Calculated properties

[DFT (PBEsol)] Ti3Fe2Al in P4/mmm: electronic density of states near the Fermi level (within about 0.4 eV) = 0.784 states/eV per atom
[hybrid DFT (HSE06)] Hf2Ti3Ge4 in P21/c, (010) surface, 10.3 Å film: workfunction = 3.36 eV
[HSEsol] GaScY in No. 129, (100) facet, 12.7 Å slab: calculated E_g = 0.00 eV
[mBEEF] C3Cr2Ti2 in No. 12, (001) facet, 4.8 Å slab (remark: doubtful: it includes the strain energy of another functional's geometry): specific surface energy = 2.17 J m⁻²
[DFT (r2SCAN)] Mn3FePt4Ni5 in Cm (remark: not the ground state): average volume per atom = 13.1 Å³/atom
[TPSS] fcc Cu, Co_Cu, Co doping level: 12.5%: electronic density of states near the Fermi level (within about 0.4 eV) = 0.513 states/eV per atom, spin polarization near the Fermi level = -39.89 %, total magnetization of the cell = 1.291 Bohr magnetons, largest atomic spin magnetic moment = 1.426 Bohr magnetons
[HSEsol] Hf7In4Nb in No. 8: average volume per atom = 20.9 Å³/atom
[DFT (r2SCAN)] ordered PbS0.25Se0.75 in No. 123, neutral Se_Pb (next to 4 S and 2 Se), 32-atom cell, μ_i = μ_i(pure element): E_form = 3.16 eV